MnP-type PdSn, (100) slab, film thickness 9.1 Å | r2SCAN | avg. NN distance rNN: 2.678 Å | separation of the film's two opposite outermost atomic planes: 8.321 Å | shortest interatomic distance d_min: 2.631 Å
B20 rhodium monosilicide in #198, (001) slab, film thickness 4.7 Å | PBE | avg. NN distance rNN: 2.419 Å | separation of the film's two opposite outermost atomic planes: 2.935 Å | shortest interatomic distance d_min: 2.414 Å
CMoSTi in #187, (11-20) slab, film thickness 8.0 Å | PBE | avg. NN distance rNN: 2.154 Å | separation of the film's two opposite outermost atomic planes: 9.172 Å | shortest interatomic distance d_min: 1.974 Å
MoTi in #221, (110) slab, film thickness 8.8 Å | PBEsol | avg. NN distance rNN: 2.623 Å | separation of the film's two opposite outermost atomic planes: 6.469 Å | shortest interatomic distance d_min: 2.603 Å
Cd₂Te₃Zn in #44, (100) slab, film thickness 8.9 Å | r2SCAN | avg. NN distance rNN: 2.676 Å | separation of the film's two opposite outermost atomic planes: 7.294 Å | shortest interatomic distance d_min: 2.590 Å
BiTaO₄ (bismuth orthotantalate) in #141, (110) slab, film thickness 10.6 Å | PBE | avg. NN distance rNN: 1.937 Å | separation of the film's two opposite outermost atomic planes: 9.962 Å | shortest interatomic distance d_min: 1.843 Å
ZrN (zirconium(III) nitride) in #194, (10-10) slab, film thickness 8.2 Å | PBEsol | avg. NN distance rNN: 2.231 Å | separation of the film's two opposite outermost atomic planes: 6.708 Å | shortest interatomic distance d_min: 2.170 Å
As₂In₄NP in #160, (11-20) slab, film thickness 8.1 Å | PBEsol | avg. NN distance rNN: 2.407 Å | separation of the film's two opposite outermost atomic planes: 7.138 Å | shortest interatomic distance d_min: 2.082 Å